Simulation summary

B$_7$NP$_6$ (space group I$\bar{4}$m2); r2SCAN; volume 10.8 Å³/atom
Sr-Cu-Ga compound SrCu$_2$Ga$_2$ (space group P4/nmm); r2SCAN; volume 18.8 Å³/atom